Computed values

Crystal, Symmetry, Method, Energy of mixing from InP3O9 and AlP3O9 in the Cc structure [meV/atom]
AlInP6O18, P1, DFT (PBE), 0.934